Relaxed structures from a DFT study of the reaction O-H* + O-SiCl3* → (O)2SiCl2* + HCl (later ligand exchange; following O-H* + SiCl4 → O-SiCl3* + HCl; the grafted Si is bonded to one O of the surface) on hydroxylated α-Al2O3(0001), with 15.3 bridging OH per nm²

They can include metastable forms and reference structures, such as a clean host or a free molecule. Learned potentials proposed many of the starting structures, and made any amorphous part.

A slab (Al49Cl2H19O84Si), relaxed in r2SCAN+rVV10 with the first 35 atoms held:
155
Lattice="12.5758 0 0 -6.2879 10.891 0 0 0 22.5" pbc="T T F"
Al 0.001 0 6
Al 8.085 1.556 6
Al 3.594 3.112 6
Al -0.897 4.668 6
Al 7.187 6.224 6
Al 2.696 7.78 6
Al -1.796 9.335 6
O 11.002 0.59 6.137
O 1.299 1.069 6.137
O 3.871 1.453 6.137
O 6.511 2.146 6.137
O 9.383 2.625 6.137
O -0.621 3.009 6.137
O 2.019 3.702 6.137
O 4.892 4.181 6.137
O 7.464 4.565 6.137
O -2.472 5.258 6.137
O 0.401 5.737 6.137
O 2.972 6.121 6.137
O 5.612 6.814 6.137
O -4.091 7.293 6.137
O -1.519 7.677 6.137
O 1.121 8.369 6.137
O 3.994 8.848 6.137
O 6.565 9.233 6.137
O -3.37 9.925 6.137
O -0.498 10.404 6.137
O 2.074 10.788 6.137
Al 5.39 1.038 7.002
Al 0.899 2.594 7.002
Al 8.984 4.149 7.002
Al 4.492 5.705 7.002
Al 0.001 7.261 7.002
Al -4.49 8.817 7.002
Al 3.594 10.373 7.002
Al 2.694 0.521 7.279
Al 10.781 2.075 7.281
Al 6.288 3.632 7.284
Al 1.798 5.186 7.281
Al -2.696 6.741 7.28
Al 5.39 8.297 7.284
Al 0.9 9.856 7.277
O 4.279 0.065 8.279
O 6.79 0.56 8.281
O 9.602 0.936 8.275
O -0.214 1.618 8.278
O 2.3 2.111 8.273
O 5.107 2.488 8.279
O 7.868 3.181 8.282
O 10.379 3.678 8.281
O 0.616 4.043 8.273
O 3.376 4.737 8.285
O 5.89 5.227 8.279
O 8.701 5.602 8.286
O -1.117 6.288 8.279
O 1.399 6.784 8.277
O 4.203 7.154 8.288
O 6.969 7.843 8.284
O -3.094 8.334 8.274
O -0.287 8.712 8.274
O 2.48 9.403 8.278
O 4.993 9.893 8.279
O -4.775 10.265 8.278
Al 8.093 1.563 9.148
Al -0.89 4.663 9.146
Al -1.801 9.332 9.128
Al 3.593 3.108 9.153
Al 7.182 6.22 9.158
Al 2.693 7.784 9.158
Al -6.283 10.889 9.155
Al 5.39 1.043 9.612
Al 0.896 2.588 9.612
Al 8.984 4.159 9.621
Al 4.479 5.707 9.624
Al -0.005 7.254 9.599
Al -4.502 8.814 9.614
Al 3.606 10.369 9.607
O 8.374 0.133 10.446
O -0.64 3.227 10.441
O 2.212 3.581 10.446
O 0.21 5.629 10.449
O 1.296 8.27 10.442
O 11.187 0.477 10.465
O 1.116 0.959 10.466
O 3.876 1.67 10.465
O 6.695 2.032 10.474
O 9.196 2.527 10.47
O 4.709 4.076 10.466
O 7.466 4.792 10.473
O -2.281 5.164 10.496
O 2.939 6.346 10.493
O 5.79 6.699 10.475
O 8.3 7.189 10.474
O -1.522 7.894 10.463
O 3.797 8.737 10.468
O 6.559 9.452 10.468
O -3.183 9.816 10.45
O -0.672 10.286 10.468
Al 0.943 9.866 11.317
Al 2.703 0.518 11.394
Al 10.78 2.071 11.395
Al 6.288 3.635 11.401
Al 1.783 5.165 11.389
Al -2.693 6.749 11.407
Al 5.374 8.29 11.406
Al 12.556 0.015 11.726
Al 8.056 1.578 11.726
Al 3.572 3.144 11.725
Al -0.914 4.673 11.712
Al 7.171 6.248 11.735
Al 2.643 7.779 11.749
Al -1.826 9.342 11.673
O 0.636 4.176 12.483
O 6.93 0.398 12.592
H 4.833 0.591 12.647
O 9.594 1.102 12.568
O -0.425 1.537 12.618
O 2.461 1.99 12.602
H 0.318 2.164 12.643
O 5.11 2.662 12.574
O 7.656 3.088 12.636
O -2.038 3.564 12.614
O 3.137 4.669 12.598
O 6.048 5.116 12.614
O 8.728 5.787 12.584
O 4.183 7.315 12.573
O 6.753 7.766 12.632
O -2.927 8.229 12.587
O -0.244 8.78 12.583
O 2.264 9.331 12.596
O 5.128 9.781 12.602
H 3.031 9.927 12.632
O -4.761 10.43 12.568
O -2.186 10.841 12.616
H 8.416 3.693 12.672
H 3.856 5.314 12.679
O -1.213 6.248 12.66
O 1.417 6.768 12.655
H 7.488 8.402 12.651
H 7.349 0.124 13.414
H 0.825 4.345 13.421
Si 0.012 6.977 13.448
H -0.233 9.333 13.381
H 9.769 1.343 13.477
H 2.81 1.749 13.463
H 5.269 2.905 13.486
H -1.664 3.324 13.467
H 6.404 4.847 13.464
H 8.881 6.017 13.501
H 4.309 7.477 13.507
H -2.668 8.097 13.504
H 5.464 9.508 13.459
H -4.602 10.681 13.478
Cl 0.456 5.49 15.044
Cl -0.705 8.196 15.126

A slab (Al49Cl2H19O84Si), relaxed in r2SCAN+rVV10 with the first 35 atoms held:
155
Lattice="12.5758 0 0 -6.2879 10.891 0 0 0 22.5" pbc="T T F"
Al 0.001 0 6
Al 8.085 1.556 6
Al 3.594 3.112 6
Al -0.897 4.668 6
Al 7.187 6.224 6
Al 2.696 7.78 6
Al -1.796 9.335 6
O 11.002 0.59 6.137
O 1.299 1.069 6.137
O 3.871 1.453 6.137
O 6.511 2.146 6.137
O 9.383 2.625 6.137
O -0.621 3.009 6.137
O 2.019 3.702 6.137
O 4.892 4.181 6.137
O 7.464 4.565 6.137
O -2.472 5.258 6.137
O 0.401 5.737 6.137
O 2.972 6.121 6.137
O 5.612 6.814 6.137
O -4.091 7.293 6.137
O -1.519 7.677 6.137
O 1.121 8.369 6.137
O 3.994 8.848 6.137
O 6.565 9.233 6.137
O -3.37 9.925 6.137
O -0.498 10.404 6.137
O 2.074 10.788 6.137
Al 5.39 1.038 7.002
Al 0.899 2.594 7.002
Al 8.984 4.149 7.002
Al 4.492 5.705 7.002
Al 0.001 7.261 7.002
Al -4.49 8.817 7.002
Al 3.594 10.373 7.002
Al 2.696 0.516 7.278
Al 10.777 2.073 7.282
Al 6.292 3.629 7.279
Al 1.796 5.19 7.278
Al -2.694 6.745 7.281
Al 5.39 8.299 7.282
Al 0.898 9.856 7.284
O 4.275 0.067 8.276
O 6.79 0.562 8.278
O 9.598 0.934 8.282
O -0.218 1.623 8.286
O 2.296 2.113 8.271
O 5.11 2.488 8.272
O 7.872 3.177 8.284
O 10.386 3.665 8.282
O 0.61 4.046 8.281
O 3.374 4.734 8.28
O 5.893 5.227 8.274
O 8.704 5.599 8.278
O -1.111 6.288 8.282
O 1.4 6.785 8.287
O 4.207 7.156 8.279
O 6.97 7.845 8.277
O -3.093 8.34 8.272
O -0.282 8.712 8.281
O 2.475 9.403 8.286
O 4.99 9.895 8.279
O -4.779 10.269 8.275
Al 3.602 3.102 9.132
Al -0.905 4.667 9.148
Al 7.193 6.224 9.146
Al 8.087 1.553 9.164
Al 2.698 7.791 9.165
Al -1.799 9.338 9.155
Al 6.285 10.883 9.155
Al 5.395 1.033 9.615
Al 0.888 2.572 9.599
Al 8.982 4.144 9.618
Al 4.504 5.708 9.598
Al -0.007 7.28 9.613
Al -4.493 8.823 9.608
Al 3.587 10.378 9.625
O 2.187 3.576 10.441
O 4.705 4.071 10.445
O -1.537 7.895 10.446
O 8.358 0.126 10.472
O 11.187 0.485 10.475
O 1.113 0.957 10.462
O 3.864 1.679 10.453
O 6.696 2.038 10.47
O 9.207 2.525 10.482
O -0.592 3.242 10.501
O 7.464 4.79 10.464
O -2.28 5.139 10.466
O 0.225 5.633 10.472
O 2.97 6.36 10.452
O 5.798 6.703 10.456
O 8.295 7.189 10.458
O 1.302 8.241 10.504
O 3.806 8.741 10.469
O 6.561 9.455 10.461
O -3.187 9.814 10.458
O -0.685 10.299 10.458
Al 1.829 5.181 11.234
Al 2.698 0.51 11.388
Al 10.787 2.078 11.416
Al 6.289 3.628 11.391
Al -2.711 6.748 11.369
Al 5.39 8.3 11.39
Al 0.894 9.856 11.429
Al 12.554 0.016 11.728
Al 8.063 1.571 11.747
Al 3.576 3.115 11.694
Al -0.883 4.683 11.729
Al 7.151 6.241 11.711
Al -1.8 9.357 11.727
Al 2.677 7.802 11.776
O 3.149 4.685 12.489
O -1.311 6.255 12.517
O 4.236 7.309 12.548
O 6.912 0.453 12.593
O 9.613 1.12 12.581
O -0.407 1.538 12.639
O 2.415 2.029 12.581
O 5.096 2.674 12.568
O 7.653 3.102 12.632
O -1.991 3.57 12.645
O 6.019 5.116 12.592
H 3.888 5.314 12.578
O 8.682 5.785 12.595
O 6.768 7.766 12.618
O -2.956 8.238 12.597
H 7.518 8.384 12.632
O -0.279 8.951 12.612
O 2.29 9.337 12.623
O 5.136 9.778 12.601
H 3.044 9.949 12.648
O -4.767 10.438 12.565
O -2.231 10.886 12.608
H 4.821 0.593 12.661
H 0.38 2.105 12.689
H 8.396 3.726 12.679
H -0.097 8.008 12.712
O 0.636 4.415 12.785
O 1.619 6.689 12.773
H 6.372 4.847 13.443
H 7.133 0.104 13.459
H 9.763 1.331 13.502
H 2.742 1.795 13.454
H 5.251 2.906 13.483
H -1.585 3.271 13.463
H -1.512 6.173 13.453
H 8.719 6.167 13.474
H 4.393 7.451 13.481
H -2.619 8.102 13.486
H 5.479 9.501 13.453
H -4.585 10.66 13.478
Si 1.259 5.516 13.804
Cl -0.191 6.162 15.196
Cl 2.607 4.91 15.253
